Computed values

| Compound | Space group | Case | Method | Remark | Energy of formation [eV] |
|---|---|---|---|---|---|
| LiAg3O2 | Ibam | neutral Ag vacancy (4-fold site), 24-atom cell, from the pure elements | LDA | doubtful: it includes the strain energy of another functional's geometry | 1.52 |
| Na3Ag3O2I2 | P-4m2 | neutral O interstitial, 30-atom cell, from the pure elements | SevenNet-l3i5 (machine-learned potential) | - | -0.10 |
| lanthanum hexaboride | Pm-3m | neutral vacant B site (Vac_B), 28-atom cell, La-rich | r²SCAN | - | 2.83 |
| W4Se7Te | P3m1 | neutral W vacancy (site 3 of 4), 36-atom cell, from the pure elements | LDA | doubtful: it includes the strain energy of another functional's geometry | 5.03 |
| Ga4C3 | R-3m | neutral vacant C site (Vac_C) (6-fold site), 28-atom cell, C-rich | AM05 | doubtful: it includes the strain energy of another functional's geometry | 0.18 |
| TlInN2 | P3m1 | neutral In-on-Tl antisite (In_Tl) (site 2 of 2), 32-atom cell, from the pure elements | GGA-PBEsol | - | -1.73 |
| CsCaH3 | R-3m | neutral Cs vacancy, under -1% of biaxial strain in the (111) plane (on the ordered crystal's own axes), 45-atom cell, from the pure elements | MACE-MPA-0 (machine-learned potential) | - | 2.30 |
| Pt3PdSi4 | Pm | neutral vacant Si site (Vac_Si) (site 1 of 4), 32-atom cell, from the pure elements | GGA-PBE | - | 0.69 |
| MoPt2Si3 | Pmc21 | neutral Pt-on-Mo antisite (Pt_Mo), 24-atom cell, from the pure elements | vdW-DF-cx | doubtful: it includes the strain energy of another functional's geometry | 1.19 |
| Hf3ZrS5Se3 | Pm | neutral vacant Se site (Vac_Se) (site 3 of 3), 36-atom cell, from the pure elements | r2SCAN+D3(BJ) | - | 3.73 |
| Ta2Nb2TiC5 | Cm | neutral vacant Nb site (Vac_Nb) (site 2 of 2), 30-atom cell, from the pure elements | GGA-PBE | - | 4.67 |
| Ge9Si | R3m | neutral vacant Ge site (Vac_Ge) (site 5 of 9), 30-atom cell, Si-rich | rSCAN | doubtful: it includes the strain energy of another functional's geometry | 2.95 |
| WSiC2 | P63mc | neutral W-on-Si antisite (W_Si), 32-atom cell, from the pure elements | GGA-PBEsol | - | 1.42 |
| LiTi2O4 | I41/amd | neutral O vacancy, 28-atom cell, from the pure elements | r²SCAN | - | 6.32 |
| LaPd5 | P6/mmm | neutral vacant Pd site (Vac_Pd) (8-fold site), 36-atom cell, La-rich | GGA-PBEsol | - | 0.86 |
| barium peroxide | Pnma | neutral vacant O site (Vac_O) (site 2 of 2), 24-atom cell, O-rich | r2SCAN+rVV10 | - | 0.79 |